Q: What does r2SCAN+rVV10 give for PH3 on the fully Si–H terminated 4H-SiC(0001) surface (intact molecule, surface coverage 1.02 nm^-2)?
A: The adsorption-induced deformation energy of the surface is 0.00 eV, the ΔE_def of the adsorbate is 0.00 eV, the interaction energy (E_int) of the distorted fragments, adsorbate and surface is -0.12 eV, the non-local dispersion part of the adsorption energy is -0.10 eV, the change in vibrational zero-point energy (ZPE) due to adsorption is 0.02 eV and the highest adsorbate harmonic frequency is 2401 cm-1.

Q: What does r2SCAN+rVV10 give for SiMe3(NHSiMe3) adsorbed on amorphous SiO2 with 4.1 OH per nm² (intact molecule, surface coverage 0.69 nm^-2) (remark: one small patch, and a learned potential made the glass; the surface is metastable, as it has a lower form)?
A: The adsorption-induced deformation energy of the surface is 0.16 eV, the ΔE_def of the adsorbate is 0.12 eV, the interaction energy (E_int) of the distorted fragments, adsorbate and surface is -1.27 eV and the non-local dispersion part of the adsorption energy is -0.44 eV.

Task: estimate the r2SCAN+rVV10 result for SF6 on fluorinated monoclinic HfO2(-111) with 18.3 F/nm² (intact molecule, surface coverage 0.76 nm^-2) (remark: the surface is metastable, as it has a lower form).
Answer: adsorption-induced deformation energy of the surface 0.02 eV, ΔE_def of the adsorbate 0.01 eV, interaction energy (E_int) of the distorted fragments, adsorbate and surface -0.39 eV and non-local dispersion part of the adsorption energy -0.28 eV

Task: estimate the r2SCAN+rVV10 result for ZnEt2 adsorbed on bare TiN(100) (intact molecule, surface coverage 0.56 nm^-2).
Answer: adsorption-induced deformation energy of the surface 0.12 eV, ΔE_def of the adsorbate 0.47 eV, interaction energy (E_int) of the distorted fragments, adsorbate and surface -1.87 eV and non-local dispersion part of the adsorption energy -0.53 eV

Task: estimate the r2SCAN+rVV10 result for CF4 adsorbate on a clean Cu2O(111) substrate (intact molecule, surface coverage 0.81 nm^-2) (remark: the surface is metastable, as it has a lower form).
Answer: adsorption-induced deformation energy of the surface 0.00 eV, ΔE_def of the adsorbate 0.00 eV, interaction energy (E_int) of the distorted fragments, adsorbate and surface -0.28 eV, non-local dispersion part of the adsorption energy -0.19 eV, change in vibrational zero-point energy (ZPE) due to adsorption 0.01 eV and highest adsorbate harmonic frequency 1252 cm-1

Task: estimate the r2SCAN+rVV10 result for NMe3 adsorbed on bare α-Al2O3(0001) (coverage 0.73 per nm², intact).
Answer: adsorption-induced deformation energy of the surface 0.33 eV, ΔE_def of the adsorbate 0.06 eV, interaction energy (E_int) of the distorted fragments, adsorbate and surface -2.68 eV and non-local dispersion part of the adsorption energy -0.34 eV

Task: estimate the r2SCAN+rVV10 result for EtI adsorbed on Ru(0001), with a full layer of H in fcc hollows (intact molecule, surface coverage 0.99 nm^-2).
Answer: adsorption-induced deformation energy of the surface 0.01 eV, ΔE_def of the adsorbate 0.00 eV, interaction energy (E_int) of the distorted fragments, adsorbate and surface -0.47 eV and non-local dispersion part of the adsorption energy -0.33 eV

Task: estimate the r2SCAN+rVV10 result for H(ads) on bare Co(0001), atomic adsorption (surface concentration 1.19E14 cm-2).
Answer: adsorption-induced deformation energy of the surface 0.02 eV, interaction energy (E_int) of the distorted fragments, adsorbate and surface -3.02 eV, non-local dispersion part of the adsorption energy -0.04 eV, change in vibrational zero-point energy (ZPE) due to adsorption 0.18 eV and highest adsorbate harmonic frequency 1181 cm-1

Q: What does r2SCAN+rVV10 give for WF6 adsorbate on a clean MgO(100) substrate (intact molecule, surface coverage 0.71 nm^-2) (remark: a bond of the surface opens)?
A: The adsorption-induced deformation energy of the surface is 1.19 eV, the ΔE_def of the adsorbate is 2.27 eV, the interaction energy (E_int) of the distorted fragments, adsorbate and surface is -5.76 eV and the non-local dispersion part of the adsorption energy is -0.37 eV.

Task: estimate the r2SCAN+rVV10 result for Ta(NMe2)5 adsorbed on bare bixbyite In2O3(111) (coverage 0.56 per nm², intact) (remark: partly dissociated, with a bond stretched by over 18%).
Answer: adsorption-induced deformation energy of the surface 1.51 eV, ΔE_def of the adsorbate 4.24 eV, interaction energy (E_int) of the distorted fragments, adsorbate and surface -7.93 eV and non-local dispersion part of the adsorption energy -1.19 eV

Q: What does r2SCAN+rVV10 give for H2O on the (111) face of fluorinated bixbyite Y2O3 with 9.3 F/nm² (intact molecule, surface coverage 0.52 nm^-2) (remark: one of several forms of this termination)?
A: The adsorption-induced deformation energy of the surface is 0.15 eV, the ΔE_def of the adsorbate is 0.02 eV, the interaction energy (E_int) of the distorted fragments, adsorbate and surface is -1.05 eV, the non-local dispersion part of the adsorption energy is -0.10 eV, the change in vibrational zero-point energy (ZPE) due to adsorption is 0.11 eV and the highest adsorbate harmonic frequency is 3813 cm-1.

Q: What does r2SCAN+rVV10 give for the enol tautomer of acetylacetone adsorbed on bare Pd(111) (intact molecule, surface coverage 0.95 nm^-2)?
A: The adsorption-induced deformation energy of the surface is 0.10 eV, the ΔE_def of the adsorbate is 0.93 eV, the interaction energy (E_int) of the distorted fragments, adsorbate and surface is -2.65 eV and the non-local dispersion part of the adsorption energy is -0.72 eV.

Task: estimate the r2SCAN+rVV10 result for OH adsorbate on a clean In0.5Ga0.5As(110) substrate (intact molecule, surface coverage 0.69 nm^-2) (remark: the alloy is an ordered stand-in).
Answer: adsorption-induced deformation energy of the surface 1.18 eV, ΔE_def of the adsorbate 0.00 eV, interaction energy (E_int) of the distorted fragments, adsorbate and surface -3.79 eV, non-local dispersion part of the adsorption energy -0.07 eV, change in vibrational zero-point energy (ZPE) due to adsorption 0.13 eV and highest adsorbate harmonic frequency 3759 cm-1

Q: What does r2SCAN+rVV10 give for Zr(NMe2)4 adsorbed on a free sheet of graphene (intact molecule, surface coverage 0.77 nm^-2)?
A: The adsorption-induced deformation energy of the surface is 0.00 eV, the ΔE_def of the adsorbate is 0.08 eV, the interaction energy (E_int) of the distorted fragments, adsorbate and surface is -0.75 eV and the non-local dispersion part of the adsorption energy is -0.54 eV.

Q: What does r2SCAN+rVV10 give for HfCl4 adsorbed on bare Si(100), with buckled dimers (p(2×2)) (coverage 0.85 per nm², intact) (remark: at best metastable, as a reacted form is lower in r2SCAN+rVV10)?
A: The adsorption-induced deformation energy of the surface is 0.54 eV, the ΔE_def of the adsorbate is 1.55 eV, the interaction energy (E_int) of the distorted fragments, adsorbate and surface is -3.70 eV, the non-local dispersion part of the adsorption energy is -0.41 eV, the change in vibrational zero-point energy (ZPE) due to adsorption is 0.02 eV and the highest adsorbate harmonic frequency is 372 cm-1.

Q: What does r2SCAN+rVV10 give for C2H4 adsorbed on hydroxylated monoclinic ZrO2(-111), with 4.5 bridging OH per nm² (coverage 0.75 per nm², intact)?
A: The adsorption-induced deformation energy of the surface is 0.05 eV, the ΔE_def of the adsorbate is 0.00 eV, the interaction energy (E_int) of the distorted fragments, adsorbate and surface is -0.61 eV, the non-local dispersion part of the adsorption energy is -0.23 eV, the change in vibrational zero-point energy (ZPE) due to adsorption is 0.05 eV and the highest adsorbate harmonic frequency is 3214 cm-1.

Task: estimate the r2SCAN+rVV10 result for Ti(NMe2)4 adsorbed on bare Ge(100), with buckled dimers (p(2×2)) (intact molecule, surface coverage 0.78 nm^-2).
Answer: adsorption-induced deformation energy of the surface 0.63 eV, ΔE_def of the adsorbate 2.62 eV, interaction energy (E_int) of the distorted fragments, adsorbate and surface -5.49 eV and non-local dispersion part of the adsorption energy -0.85 eV

Task: estimate the r2SCAN+rVV10 result for TaCl5 adsorbed at the a-Si3N4 surface with 4.3 nm⁻² NH2 and 4.3 nm⁻² NH (intact molecule, surface coverage 0.86 nm^-2) (remark: one small patch, and a learned potential made the glass; the surface is metastable, as it has a lower form; a bond of the surface opens).
Answer: adsorption-induced deformation energy of the surface 2.33 eV, ΔE_def of the adsorbate 1.27 eV, interaction energy (E_int) of the distorted fragments, adsorbate and surface -5.59 eV, non-local dispersion part of the adsorption energy -0.60 eV, change in vibrational zero-point energy (ZPE) due to adsorption 0.01 eV and highest adsorbate harmonic frequency 368 cm-1

Task: estimate the r2SCAN+rVV10 result for AlMe2Cl adsorbed on bare θ-TaN(0001), ending in Ta (coverage 1.12 per nm², intact) (remark: the surface is metastable, as it has a lower form; at best metastable, as a reacted form is lower in r2SCAN+rVV10).
Answer: adsorption-induced deformation energy of the surface 0.19 eV, ΔE_def of the adsorbate 0.58 eV, interaction energy (E_int) of the distorted fragments, adsorbate and surface -3.41 eV and non-local dispersion part of the adsorption energy -0.55 eV

Q: What does r2SCAN+rVV10 give for SO2 adsorbed on bare RuAl(110) (coverage 1.00 per nm², intact)?
A: The adsorption-induced deformation energy of the surface is 0.28 eV, the ΔE_def of the adsorbate is 0.53 eV, the interaction energy (E_int) of the distorted fragments, adsorbate and surface is -3.40 eV, the non-local dispersion part of the adsorption energy is -0.27 eV, the change in vibrational zero-point energy (ZPE) due to adsorption is 0.05 eV and the highest adsorbate harmonic frequency is 1207 cm-1.

Q: What does r2SCAN+rVV10 give for Cu(111) with adsorbed BBr3 and no other surface species or termination layer (intact molecule, surface coverage 1.14 nm^-2) (remark: at best metastable, as a reacted form is lower in r2SCAN+rVV10)?
A: The adsorption-induced deformation energy of the surface is 0.07 eV, the ΔE_def of the adsorbate is 2.04 eV, the interaction energy (E_int) of the distorted fragments, adsorbate and surface is -3.47 eV, the non-local dispersion part of the adsorption energy is -0.58 eV, the change in vibrational zero-point energy (ZPE) due to adsorption is -0.03 eV and the highest adsorbate harmonic frequency is 488 cm-1.

Q: What does r2SCAN+rVV10 give for O2 adsorbed on bare InP(110) (coverage 0.68 per nm², intact) (remark: a bond of the surface opens)?
A: The adsorption-induced deformation energy of the surface is 1.81 eV, the ΔE_def of the adsorbate is 2.25 eV, the interaction energy (E_int) of the distorted fragments, adsorbate and surface is -5.21 eV, the non-local dispersion part of the adsorption energy is -0.10 eV, the change in vibrational zero-point energy (ZPE) due to adsorption is 0.03 eV and the highest adsorbate harmonic frequency is 723 cm-1.

Task: estimate the r2SCAN+rVV10 result for NH/monolayer MoS2, freestanding (intact molecule, surface coverage 0.72 nm^-2).
Answer: adsorption-induced deformation energy of the surface 0.05 eV, ΔE_def of the adsorbate 0.01 eV, interaction energy (E_int) of the distorted fragments, adsorbate and surface -1.84 eV, non-local dispersion part of the adsorption energy -0.11 eV, change in vibrational zero-point energy (ZPE) due to adsorption 0.17 eV and highest adsorbate harmonic frequency 3442 cm-1

Q: What does r2SCAN+rVV10 give for Mo(NtBu)2(NMe2)2 adsorbed on hydroxylated anatase TiO2(001), with 4.7 terminal OH per nm² (intact molecule, surface coverage 0.39 nm^-2) (remark: the real surface's reconstruction is left out)?
A: The adsorption-induced deformation energy of the surface is 1.80 eV, the ΔE_def of the adsorbate is 1.29 eV, the interaction energy (E_int) of the distorted fragments, adsorbate and surface is -5.12 eV and the non-local dispersion part of the adsorption energy is -1.17 eV.

Q: What does r2SCAN+rVV10 give for CH3F adsorbed on bare Rh(111) (coverage 1.01 per nm², intact)?
A: The adsorption-induced deformation energy of the surface is 0.01 eV, the ΔE_def of the adsorbate is 0.01 eV, the interaction energy (E_int) of the distorted fragments, adsorbate and surface is -0.40 eV, the non-local dispersion part of the adsorption energy is -0.19 eV, the change in vibrational zero-point energy (ZPE) due to adsorption is 0.02 eV and the highest adsorbate harmonic frequency is 3133 cm-1.

Task: estimate the r2SCAN+rVV10 result for EtSH adsorbed on Si0.5Ge0.5(100)-(2×1), with one Cl on each dimer atom (intact molecule, surface coverage 0.82 nm^-2) (remark: one random arrangement of the alloy).
Answer: adsorption-induced deformation energy of the surface 0.00 eV, ΔE_def of the adsorbate 0.03 eV, interaction energy (E_int) of the distorted fragments, adsorbate and surface -0.28 eV and non-local dispersion part of the adsorption energy -0.17 eV

Task: estimate the r2SCAN+rVV10 result for TaF5 adsorbate on a clean NiSi(010) substrate, space group Pnma (No. 62, standard setting), b shortest (intact molecule, surface coverage 0.89 nm^-2) (remark: partly dissociated, with a bond stretched by over 18%; the thin slab distorts; at best metastable, as a reacted form is lower in r2SCAN+rVV10).
Answer: adsorption-induced deformation energy of the surface 0.23 eV, ΔE_def of the adsorbate 3.01 eV, interaction energy (E_int) of the distorted fragments, adsorbate and surface -4.82 eV, non-local dispersion part of the adsorption energy -0.43 eV, change in vibrational zero-point energy (ZPE) due to adsorption 0.01 eV and highest adsorbate harmonic frequency 706 cm-1

Q: What does r2SCAN+rVV10 give for HfCl4 adsorbate on a clean IrO2(110) substrate (intact molecule, surface coverage 0.83 nm^-2) (remark: partly dissociated, with a bond stretched by over 18%; the thin slab distorts; at best metastable, as a reacted form is lower in r2SCAN+rVV10)?
A: The adsorption-induced deformation energy of the surface is 0.74 eV, the ΔE_def of the adsorbate is 4.33 eV, the interaction energy (E_int) of the distorted fragments, adsorbate and surface is -9.59 eV, the non-local dispersion part of the adsorption energy is -0.73 eV, the change in vibrational zero-point energy (ZPE) due to adsorption is 0.04 eV and the highest adsorbate harmonic frequency is 365 cm-1.

Task: estimate the r2SCAN+rVV10 result for AlMe2(OiPr) adsorbed on fluorinated wurtzite ZnO(10-10), with 11.9 F per nm² (coverage 0.75 per nm², intact) (remark: the surface is metastable, as it has a lower form; at best metastable, as a reacted form is lower in r2SCAN+rVV10; a bond of the surface opens).
Answer: adsorption-induced deformation energy of the surface 1.60 eV, ΔE_def of the adsorbate 0.98 eV, interaction energy (E_int) of the distorted fragments, adsorbate and surface -5.24 eV and non-local dispersion part of the adsorption energy -0.59 eV

Q: What does r2SCAN+rVV10 give for SiCl4 adsorbed on bare tetragonal SrTiO3(001) with SrO termination (intact molecule, surface coverage 0.83 nm^-2) (remark: the real surface's reconstruction is left out; a bond of the surface opens)?
A: The adsorption-induced deformation energy of the surface is 1.40 eV, the ΔE_def of the adsorbate is 4.25 eV, the interaction energy (E_int) of the distorted fragments, adsorbate and surface is -8.96 eV, the non-local dispersion part of the adsorption energy is -0.37 eV, the change in vibrational zero-point energy (ZPE) due to adsorption is 0.02 eV and the highest adsorbate harmonic frequency is 963 cm-1.

Q: What does r2SCAN+rVV10 give for SiCl4 adsorbed on fluorinated β-Ga2O3(010) with 2.9 terminal and 8.7 bridging F per nm² (intact molecule, surface coverage 0.73 nm^-2) (remark: the surface is metastable, as it has a lower form; at best metastable, as a reacted form is lower in r2SCAN+rVV10)?
A: The adsorption-induced deformation energy of the surface is 0.69 eV, the ΔE_def of the adsorbate is 1.32 eV, the interaction energy (E_int) of the distorted fragments, adsorbate and surface is -2.79 eV, the non-local dispersion part of the adsorption energy is -0.44 eV, the change in vibrational zero-point energy (ZPE) due to adsorption is 0.03 eV and the highest adsorbate harmonic frequency is 600 cm-1.

Q: What does r2SCAN+rVV10 give for SiCl4/monolayer WSe2, freestanding (intact molecule, surface coverage 0.66 nm^-2)?
A: The adsorption-induced deformation energy of the surface is 0.00 eV, the ΔE_def of the adsorbate is 0.00 eV, the interaction energy (E_int) of the distorted fragments, adsorbate and surface is -0.38 eV, the non-local dispersion part of the adsorption energy is -0.30 eV, the change in vibrational zero-point energy (ZPE) due to adsorption is 0.01 eV and the highest adsorbate harmonic frequency is 614 cm-1.